{"formula": "am-InGaZnO4", "case": "H atom (neighbours Ga at 1.70 Å (which has 5 O), Zn at 1.79 Å (3 O); nearest O at 2.60 and 2.60 Å) at interstitial H (charge -1; as H on metal; nearest metals Ga at 1.7 Å, Zn at 1.8 Å, Ga at 2.9 Å, Zn at 2.9 Å and Ga at 3.2 Å)", "xc": "LAK on r²SCAN geometries", "remark": "such values missed their lab check, which had only other elements; a learned potential made the glass; usually not the lowest form at this charge", "²H C_Q [MHz]": 0.063, "EFG asymmetry parameter η": 0.22}